- Ti2W3 (C2/m), (100) surface, 19.3 Å film: PBEsol density of states within about 0.2 eV of the Fermi energy 1.109 states/eV per atom